Calculated properties

Calculations on NaBC₆H₃F₅ (P2₁) with r2SCAN+rVV10 yield an elastic constant C11 of 30.5 GPa, an elastic constant C12 of 16.1 GPa, an elastic constant C13 of 15.6 GPa, an elastic constant C22 of 25.2 GPa, an elastic constant C23 of 16.0 GPa and an elastic constant C33 of 25.1 GPa. With r²SCAN, we obtain for YSc3Ni2 (Pmc21) an elastic constant C44 of 27.3 GPa, an elastic constant C55 of 35.4 GPa and an elastic constant C66 of 32.3 GPa.